Simulation summary

Formula, System, Functional, Remark, Result
Si(001)-2×1 with adsorbed H on all spectator sites, "band of the Si-H stretch of SiH bonded to Cl and two Si (one mode per cell) at the reacting site before the step Cl* + H* → HCl(g) (with both atoms from the first of two neighbouring top atoms that aren't dimerised (SiH-Cl and SiH-H); each site atom also has an outer H), lateral cell size 2.4 nm²", GGA-PBEsol, "not checked against measurements; rough, from few k-points", in-plane IR intensity per cell (x + y) 290 km/mol
the reaction CH3CH2CH2* → CH3CH2CH* + H* on Si-terminated NiSi2(111), -, optB88-vdW//rev-vdW-DF2, not checked against measurements, ΔE_rxn (species adsorbed separately) 0.98 eV
amorphous HfO2 film surface with an areal OH density of 6.7/nm², "reaction C6H11O* + H2 → C6H12O + H* at a full inhibitor layer of 3-hexyne (bound by hexyne + H* → C6H11*; 2.5 per nm²), lateral cell area: 1.19 nm²", optB88-vdW//r²SCAN+rVV10, r2SCAN+rVV10 missed its lab check on layers' densities and losses; a lower path may exist; one patch of a glass that a learned potential made; the reference surface relaxed to a lower form, saddle-point energy relative to the isolated reactants 1.48 eV
"Hf0.5Zr0.5O2 with the monoclinic P21/c structure, Ga acceptors on 12.5% of the cation sublattice, O-site vacancies (3.12%) providing charge compensation", "on a (001) polar-phase template at +2% epitaxial strain, in its own energetically favored orientation, one Hf14Zr14Ga4O62 quasirandom configuration", r²SCAN+rVV10, -, average Bader charge of Ga 2.01 e; average Bader charge of Hf 2.72 e; average Bader charge of Zr 2.67 e; average Bader charge of O -1.35 e
SiO2 on fully strained Si0.75Ge0.25(001) (a_∥ = a_Si), "Si dangling bond (backed by two Si and one Ge, a model of the Pb1 centre) near the interface, 1.0 Å into the Si0.75Ge0.25 from interface 1, total charge 0, reaction: Si• + H2 → Si-H + H", LC-ωPBE, one path at one site in one model; the same calculation in HSE06 missed its lab check, "barrier for the forward reaction 1.19 eV; activation energy for the reverse reaction, E_a,r 0.20 eV; energy of the final state relative to the initial state 0.99 eV"
CCHCHC(CC)CC(a) → CCHCHCCC(a) + C2(a) on the ruthenium (10-11) surface, -, harmonic transition-state theory on optB88-vdW//rev-vdW-DF2, "the same calculation in rev-vdW-DF2 missed its lab check on barriers; the barrier may be far too high, as the path may not begin at the reactant's lowest pose", "log10 k_f(200 °C) in s⁻¹ 2.9; log10 k_f(300 °C) in s⁻¹ 4.9; log10 k_f(400 °C) in s⁻¹ 6.2; log10 of the site-normalized backward rate constant in s⁻¹ at unit coverages, 300 °C 1.1"
dissociation of adsorbed CH2C(O)CHC(CH2)O into adsorbed CH2C(O)CHC(CH)O and H on N-precovered Rh(111) (4.0 N atoms per nm²), simulation cell of 1.01 nm² in the surface plane, harmonic transition-state theory on RPBE//rev-vdW-DF2, -, "log10 k_f(200 °C) in s⁻¹ 3.2; log10 k_f(300 °C) in s⁻¹ 5.1; log10 k_f(400 °C) in s⁻¹ 6.4; log10 of the site-normalized backward rate constant in s⁻¹ at unit coverages, 300 °C 9.9"
Sn_3 cluster on the clean GaN(10-10) surface, "lowest-energy isomer identified, without surface reaction", GGA-PBEsol, the same calculation in r2SCAN+rVV10 missed its lab check, "−E_form per atom of the adsorbed cluster, relative to isolated adatoms (positive = stable) 0.58 eV; reaction energy for cluster(N) → cluster(N−1) + isolated adatom, all adsorbed 0.96 eV"
the reaction Ti(N(CH3)2)2Cl2* → Ti(N(CH3)2)Cl2* + N(CH3)2* on Si-terminated C54-TiSi2(111) precovered with 17.6 Si per nm², 1.36 nm² cell, RPBE//rev-vdW-DF2, the layer has a lower arrangement that the search missed; the saddle has no imaginary mode on a rigid slab; counts from the reactant's rearranged layer; the search may have missed a lower arrangement of the layer; DFT didn't follow the whole path, "E_a,app (from the gas-phase reactant) 0.81 eV"
an extra Ru atom in amorphous Y2Si2O7, "charge +4, mean over cells' lowest sites", r²SCAN, a learned potential made the glass, Bader charge on the Ru atom 1.87 e; total magnetic moment 2 μB
amorphous InGaZnO4 of low density (5.53 g/cm³), "Ga atom (neighbours O at 1.82, 1.82 and 1.87 Å; nearest metal In at 2.97 Å; 1.96 Å from the defect) with the most spin in its sphere at an O vacancy (charge +1; the missing O was bonded to 2 In and 1 Ga; nearest metals In at 2.0 Å, Ga at 2.0 Å, In at 2.7 Å, Ga at 2.9 Å and Zn at 3.3 Å)", r²SCAN, not checked against measurements; a learned potential made the glass; this method's Ga and In couplings were 30 to 70% too small in two measured radicals; the isotropic part lacks core polarization; this form is never the stable one in HSE06, isotropic average Tr(A)/3 of the ⁶⁹Ga hyperfine tensor 876 MHz; principal ⁶⁹Ga hyperfine coupling constant of smallest magnitude 821 MHz; intermediate-magnitude principal value of the ⁶⁹Ga hyperfine tensor 824 MHz; principal ⁶⁹Ga HFCC (largest in magnitude) 983 MHz
gas-phase reaction AlMe2(OEt) → AlMe(OEt) + Me, -, PBE0-D3(BJ), -, Al-C bond distance to the departing ligand in the reactant complex 1.952 angstrom; overall Wiberg-Mayer bond order between the leaving ligand and the rest of the complex 0.81; relaxed force constant of the bond that breaks 229 N/m; atoms-in-molecules (AIM) charge on the leaving ligand in the reactant -0.76 e; D_e (frozen fragment geometries) 385 kJ/mol